Computed values

(CH$_{3}$)$_{3}$CNH* on the Si-terminated hexagonal MoSi$_{2}$(10$\bar{1}$1) surface by rev-vdW-DF2 (remark: this method missed its lab check) -> formation energy (against CH4(g), NH3(g) and H2(g)) 1.25 eV
Mo(CO) adsorbed on the Mo (321) facet by r2SCAN+rVV10//rev-vdW-DF2 (remark: the same calculation in rev-vdW-DF2 missed its lab check) -> formation energy (against Mo(s), CH4(g), H2O(g) and H2(g)) 0.89 eV